VSe₂, 2D slab, +1.5% biaxial strain in its plane
functional: HSE06 hybrid DFT
remark: not the ground state
net magnetic moment μ: 0.4 μB/atom

Ca2HfGeO6 in P4/mmm, on the lattice of Ca2TiGeO6
functional: DFT (PBEsol)
calculated Eg^dir: 3.438 eV